DFT results

- SnF₂ + H⁻ channel of DEA to gaseous SnHF₂: B2GP-PLYP-D3(BJ)//ωB97X-D3(BJ) (remark: not checked against measurements) thermochemical threshold energy at 0 K 0.17 eV
- dissociative attachment process e + ZrFCl → F + ZrCl⁻ in the gas phase: PBE0-D3(BJ)//ωB97X-D3(BJ) (remark: not checked against measurements) thermochemical threshold energy at 0 K 5.71 eV